DFT results

Calculations on C12H12O6P2 (space group P21/c) with DFT-HSE06 yield a calculated band gap of 3.83 eV.
With DFT-HSE06, we obtain for BaSrSi4 (space group Pnma) a calculated band gap of 1.25 eV.
With DFT-HSE06, we obtain for CdBeTe2 (space group P-4m2) a calculated band gap of 2.35 eV.
Calculations on RbTlPuCl6 (space group #163) with DFT-HSE06 yield a calculated band gap of 2.20 eV.